Simulation summary

Au2 Cu1 (001) surface (space group I4/mmm, no. 139), 5.7-Å-thick slab / TASK / work function: 4.50 eV
Hf1 Te6 Ti1 Zr1 (space group Cm, no. 8), two-dimensional (2D) nanosheet, 2 monolayers / LDA / work function: 5.08 eV
Au2 Bi1 Mg1 (110) surface (space group P4/mmm, no. 123), 12.1-Å-thick slab / r²SCAN / work function: 4.18 eV
Sc5IrIn4 (space group P4/mmm), (110) surface, 4.5 Å film / PBEsol / work function: 3.81 eV
Au1 Ca1 Ga1 In1 (100) surface (space group C2/m, no. 12), 5.2-Å-thick slab / PBEsol / work function: 3.26 eV
Fe1 Ni3 (110) surface (space group P4/mmm, no. 123), 7.0-Å-thick slab / HSE12s (remark: doubtful) / work function: 4.05 eV
IrCo4Ni2 (space group R3m), (11-20) surface, 6.3 Å film / PBEsol / work function: 4.61 eV
In2 Pt1, film, in (101) orientation,, with a thickness of about 11 Å / rev-vdW-DF2 / work function: 4.47 eV
Rh5Zn4Si (space group P4/mmm), (110) surface, 6.2 Å film / r²SCAN+SOC / work function: 4.88 eV
N3 Rh1 Sr3 (0001) surface (space group P63/m, no. 176), 7.9-Å-thick slab / PBEsol / work function: 2.94 eV
Al4 Co2 Ni1 (11-20) surface (space group R3m, no. 160), 6.8-Å-thick slab / AM05 / work function: 3.97 eV
Ni1 Pt1 (001) surface (space group I41/amd, no. 141), 7.6-Å-thick slab / LDA / work function: 5.75 eV